Simulation summary

hexagonal TiZrWN3 [P-6], at the lattice parameters of TiNbWN3 | HSE06 | mean density of states in a window of roughly ±0.2 eV centred on EF 0.344 states/eV per atom
cubic V3Se [Pm-3n] | WC | mean density of states in a window of roughly ±0.2 eV centred on EF 0.640 states/eV per atom
cubic Sc3InO [Pm-3m] | PBEsol | mean density of states in a window of roughly ±0.2 eV centred on EF 0.634 states/eV per atom | shear modulus (VRH average) 70.33 GPa | polycrystalline Young's modulus (Hill) 173.4 GPa | elastic constant C11 196.5 GPa | elastic constant C12 63.87 GPa | elastic constant C44 73.14 GPa
LiCaZnF6 [P312] | mBEEF (remark: doubtful: a missing or small moment may come from starting with too little spin, or none) | mean density of states in a window of roughly ±0.2 eV centred on EF 1.065 states/eV per atom